rutile SnO₂ (#136), technetium-on-tin substitution, charge +2, spin 1/2, about D2h symmetry, nucleus: O with 3 Sn at 2.04 to 2.10 Å, 3.78 Å from the atom with the most spin, mean of 4 alike
functional: HSE06
¹⁷O isotropic hyperfine coupling constant: -6.53 MHz
axial component of the ¹⁷O hyperfine tensor, (A∥ − A_iso)/2: -1.86 MHz
¹⁷O NQCC: 6.89 MHz
η: 0.22
Voronoi spin population of the atom: 0.010 electrons
net s-electron spin within the atom's projector augmented-wave sphere: 0.001 electrons

ZrSiO4 (I41/amd), P on Si's site, charge 0, spin 1/2, about Cs symmetry, nucleus: O with 1 P at 1.55 Å and 2 Zr at 2.24 to 2.35 Å, 4.35 Å from the atom with the most spin, mean of 2 alike
functional: r2SCAN on HSE06 geometries
remark: this charge is never the stable one; in a test radical the isotropic part was over 25% off the all-electron value
¹⁷O isotropic hyperfine coupling constant: -5.63 MHz
axial component of the ¹⁷O hyperfine tensor, (A∥ − A_iso)/2: -0.13 MHz